Calculated properties

Within PET-OMAD-S+D3(BJ) (machine-learned potential), ScSbSeTe2 (P2_1/m, No. 11) is found to have a formation enthalpy of -0.78 eV/atom.
Within PBE, lutetium orthoaluminate (R-3c, No. 167) is found to have a formation enthalpy of -3.20 eV/atom.
Within PET-OMat-S (machine-learned potential), SnCd2MgS4 (P3m1, No. 156) is found to have a formation enthalpy of -0.71 eV/atom.
Within MACE-MPA-0 (machine-learned potential), InGa3N2AsP (Cm) is found to have a formation enthalpy of -0.16 eV/atom.
Ni2CoPd (F-43m, No. 216) was studied in PBE, where its formation enthalpy equals 0.15 eV/atom.
TiZr2N3 (P2_1/m, No. 11) was studied in r²SCAN+rVV10 (remark: doubtful: it includes the strain energy of another functional's geometry), where its formation enthalpy equals -2.01 eV/atom.
Within revTPSS, MoWNb2S8 (Pmm2, No. 25) (remark: doubtful: it includes the strain energy of another functional's geometry) is found to have a formation enthalpy of -0.96 eV/atom.
Within WC, VW3CN3 (P3m1) (remark: doubtful: it includes the strain energy of another functional's geometry) is found to have a formation enthalpy of -0.49 eV/atom.
Bi2Na3K3 (P-6m2, No. 187) was studied in r2SCAN, where its formation enthalpy equals -0.47 eV/atom.
Ge5SiN8 (Pm, No. 6) was studied in PBE, where its formation enthalpy equals -0.17 eV/atom.
Ag3Ca3AsP2 (P-6, No. 174) was studied in r²SCAN+rVV10 (remark: doubtful: it includes the strain energy of another functional's geometry), where its formation enthalpy equals -0.88 eV/atom.
Within LDA, BaCaHf2O6 (Pm) (remark: doubtful: it includes the strain energy of another functional's geometry) is found to have a formation enthalpy of -3.72 eV/atom.